Computed values

1. Pb3SnSiSe7 (space group #173): r2SCAN meta-GGA theoretical E_g^dir 0.35 eV
2. Cs2Bi2ZnS5 (space group #62): HSE06 hybrid DFT theoretical E_g^dir 2.48 eV
3. MgZnSi2O6 (space group P21/c): r2SCAN meta-GGA theoretical E_g^dir 4.90 eV
4. KHgAsO4 (space group #43): r2SCAN meta-GGA theoretical E_g^dir 1.65 eV